Calculated properties

compound; system; theory; density of electronic states g(E) within roughly 0.2 eV on either side of the Fermi level [states/eV per atom]
CsCl-type PtAl; (110) facet, thickness t = 6.5 Å; PBEsol; 0.420